DFT results

C substituting for B in YB6 [Pm-3m] (8.33% C) was studied in DFT-r2SCAN, where its average bond length at the dopant site (5 nearest neighbors) equals 1.658 Å and its atomic volume change ΔΩ/Ω0 equals -2.018 %.